DFT results

At the DFT (PBEsol) level, the band of the antisymmetric Hf-N stretch of N bonded to two C and Hf (mixed with the rock of CH3 bonded to N; skeletal bend at N bonded to two C and Hf; one mode per cell) at the reacting site after the step O-H* + Hf(NEtMe)4 → O-Hf(NEtMe)3* + HNEtMe on fully passivated Ge(100)-2×1 with one OH on each dimer atom along one side of the row and one H on each along the other (1.3 nm² cell) (remark: the product may have lower forms) shows a mean length of the bonds involved in the stretch of 2.052 angstrom.

According to DLPNO-CCSD(T)/CBS//B3LYP-D4 plus ωB97M-V/SMD solvation, the aqueous reaction HF + SiF2(CH2SiH3)2 → SiH3(CH3) + SiF3(CH2SiH3) (undissociated molecules at 1 mol/L in pure water, no explicit solvent) (remark: checked against only a few measurements; the continuum hydrates HF too weakly) has a Gibbs free energy change for the reaction at 25 °C of -122.4 kJ/mol.

At the DD-PBE0 on HSE06 geometries level, Ni incorporated on the Ga sublattice in monoclinic Ga2O3 (charge -1, spin 1, on the Ga site with 6 O at a mean 2.00 Å, about Cs symmetry, nucleus: Ga with 6 O at 1.95 to 2.09 Å, 3.06 Å from the atom with the most spin, mean of 2 alike) shows a ⁶⁹Ga quadrupolar coupling constant CQ of 12.5 MHz and a Voronoi spin population of the atom of -0.001 electrons.

According to rev-vdW-DF2, Nb on Zr's site in free-standing monolayer 1T-ZrS2 (remark: not checked against measurements) has a formation energy when neutral (from bcc Nb and hcp Zr) of 2.22 eV.

At the B3LYP-D4/C-PCM level, the transition state in the aqueous oxidation of the Ge-H bond of GeH(GeH3)2-H (a cluster model of germanium) by HO2⁻ (6 further explicit waters, etchant at 1 mol/L, one-step oxidation; at this point: Ge-O forms, H-O forms, Ge-H breaks and O-O breaks) shows a Ge–H(leaving group) distance of 1.657 angstrom, a modulus of the imaginary frequency ωi of 761 cm⁻¹, a germanium–oxygen separation along the forming bond of 2.882 angstrom and an angle between the incoming and leaving groups at the reaction center of 10 °.

At the transition-state theory with Eckart tunneling on ωB97M-V//ωB97X-D3(BJ) level, the gas-phase conversion of TaF5 to TaClF4 via protonolysis by HCl with release of HF (remark: this method missed its lab check on rates) shows a base-10 logarithm of the high-pressure-limit probability of reaction per collision at 100 °C of -6.6, a base-10 logarithm of the high-pressure-limit probability of reaction per collision at 200 °C of -6.0, a base-10 logarithm of the high-pressure-limit probability of reaction per collision at 300 °C of -5.6 and a base-10 logarithm of the high-pressure-limit probability of reaction per collision at 400 °C of -5.3.

At the r2SCAN-D4/SMD//B3LYP-D4 level, Si nitride Si-N scission by H3PO4 (Si(NH2)2F-NH2 cluster, aqueous phase) (3 further explicit waters, etchant at 1 mol/L, associative path) (remark: this method missed its lab check) shows a Gibbs free energy of the reactant complex relative to the separated reactants at 25 °C of -5.9 kJ/mol, a Gibbs energy of activation Δ‡G for TS1 measured from the isolated reactants (formation of the Si-O bond, 25 °C) of 2.6 kJ/mol, a Gibbs free energy of the first intermediate (adduct) relative to the separated reactants at 25 °C of -45.5 kJ/mol, a relative free energy of the second transition structure (H transfer) at 25 °C, with the sum of the isolated reactants set to zero of -44.5 kJ/mol, a Gibbs free energy change from the separated reactants to the second intermediate, an adduct, at 25 °C of -79.5 kJ/mol and a G_rel of the 3rd TS (Si-O bond-forming step, T = 25 °C, zero at separated reactants) of -39.8 kJ/mol.

At the transition-state theory on r2SCAN+rVV10 level, the reaction [CHO2]* + Ru(EtCp)2 → EtCp* + [CHO2]Ru(EtCp) (Ru(EtCp)2 = bis(ethylcyclopentadienyl)ruthenium) at a full inhibitor layer of HCOOH (bound by HCOOH + OH* → CHO2* + H2O; 1.4 per nm²) on SiOCH model surface of methylated a-SiO2 (2.8 Si-CH3/nm², 1.4 OH/nm²) (1.45 nm² cell, gas at 10 Pa) (remark: not checked against measurements; from a constrained structure, not a true saddle; one patch of a glass that a learned potential made; the slab may have a lower form; with estimated vibrations) shows an Arrhenius activation energy of the reaction from the adsorbed state at 250 °C of 3.35 eV, a log10 of the pre-exponential factor for the reaction from the adsorbed state in s⁻¹ at 250 °C of 13.2, a log k (base 10, k in s⁻¹) for the surface reaction from the adsorbed state at 250 °C of -19.0, a log10 of the reverse rate constant in s⁻¹ at 250 °C of 2.4 and a log10 of the reactive sticking probability at 250 °C of -31.8.

At the HSE06 on r2SCAN geometries level, an In atom (bonded to 5 O; 3.70 Å from the defect) at interstitial H (charge +1; as a hydroxyl; nearest metals Ga at 2.3 Å, Ga at 2.5 Å, Zn at 2.7 Å, Ga at 3.3 Å and In at 3.3 Å) in amorphous In-Ga-Zn oxide (In:Ga:Zn = 2:1:2) (remark: such values missed their lab check, which had only other elements; a learned potential made the glass; includes a lasting rearrangement of the glass) shows a C_Q(¹¹⁵In) of -196 MHz.

According to rev-vdW-DF2 with HSE06 band edges, Hf incorporated on the Cd sublattice in greenockite (CdS) (with the pure elements as reservoirs) (remark: not checked against measurements) has a ΔHf (EF = E_VBM + Eg/2) of -1.84 eV and a most stable charge state with the Fermi level at midgap of 2 e.

At the ωB97M-V/SMD//B3LYP-D4 level, the third transition state in the aqueous oxidation of the Ge-Si bond of Ge(SiH3)(OH)2-SiH3 (a cluster model of SiGe) by HOCl (3 further explicit waters, etchant at 1 mol/L, multistep oxidation; at this point: Ge-O forms, Ge-Si breaks and O-Cl breaks) shows a Wiberg bond index of the Ge–Si bond to the leaving group of 0.70, an IAO atomic charge at the Ge centre of 0.73 e, an IAO-derived partial atomic charge on the Si being displaced of 0.68 e and a Ge-O WBO (bond being formed) of 0.11.

According to LAK on r2SCAN geometries, an In atom (bonded to 5 O; 3.90 Å from the defect) at an O vacancy (charge 0; the missing O was bonded to 3 In and 1 Zn; nearest metals Zn at 1.9 Å, In at 2.0 Å, In at 2.1 Å, In at 2.3 Å and In at 3.7 Å) in amorphous phase of In-Ga-Zn-O with 4:1:1 cation stoichiometry (remark: such values missed their lab check, which had only other elements; a learned potential made the glass; it may ionize in a larger cell) has a C_Q(¹¹⁵In) of -210 MHz.